Calculated properties

| Crystal | Symmetry | Theory | Formation energy [eV/atom] |
|---|---|---|---|
| NiAgC4N4 | Cmcm | PET-OMat-S+D3(BJ) (machine-learned potential) | 0.49 |